DFT results

Formula, Space group, Case, Method, Remark, Result
Hg3CuSe4, No. 121, "gap: HSE06, wavelength: 193, period: 100, width: 30, height: 150", an index that was given by hand, with an index that was given by hand, extinction ratio of the wire grid at 193 nm 18.9 dB; WGP transmission T (λ = 193 nm) 27 %; 193 nm refractive index (RI) of the film 1.56; optical constant k of the film at 193 nm 1.66
SnGdTe, No. 129, -, "Meep, on r2SCAN", -, extinction ratio of the wire grid at 193 nm 17.4 dB; WGP transmission T (λ = 193 nm) 30 %
Bi3Se4Br, No. 12, -, "Meep, on r2SCAN+rVV10 with the gap of HSE06", -, extinction ratio of the wire grid at 193 nm 9.9 dB; WGP transmission T (λ = 193 nm) 26 %
Sc8As6Se, Fm-3m, -, "Meep, on r2SCAN", -, extinction ratio of the wire grid at 193 nm 18.5 dB; WGP transmission T (λ = 193 nm) 27 %
Sn3Pt2, No. 194, "gap: HSE06, wavelength: 193, period: 100, width: 30, height: 150", "Meep, on r2SCAN", -, extinction ratio of the wire grid at 193 nm 17.3 dB; WGP transmission T (λ = 193 nm) 29 %
Ga7PdCa2, No. 115, "gap: HSE06, wavelength: 193, period: 100, width: 30, height: 150", "Meep, on PBEsol", -, extinction ratio of the wire grid at 193 nm 8.9 dB; WGP transmission T (λ = 193 nm) 27 %
Sc5SiTe4, No. 87, -, "Meep, on r2SCAN+rVV10", -, extinction ratio of the wire grid at 193 nm 23.7 dB; WGP transmission T (λ = 193 nm) 28 %
perovskite VSrO3, -, -, "Meep, on r2SCAN+U", -, extinction ratio of the wire grid at 193 nm 16.4 dB; WGP transmission T (λ = 193 nm) 36 %
Al7Co2Fe2, No. 139, -, "Meep, on r2SCAN", -, extinction ratio of the wire grid at 193 nm 20.6 dB; WGP transmission T (λ = 193 nm) 38 %
ZnBeSi2N4, I-4, -, "Meep, on r2SCAN with the gap of HSE06", -, extinction ratio of the wire grid at 193 nm 8.2 dB; WGP transmission T (λ = 193 nm) 49 %
La2Sn3Bi3, Pmmm, -, "Meep, on r2SCAN+rVV10", -, extinction ratio of the wire grid at 193 nm 10.4 dB; WGP transmission T (λ = 193 nm) 29 %
spinel Fe2GeO4, -, -, "Meep, on r2SCAN+U with the gap of HSE06", -, extinction ratio of the wire grid at 193 nm 17.8 dB; WGP transmission T (λ = 193 nm) 40 %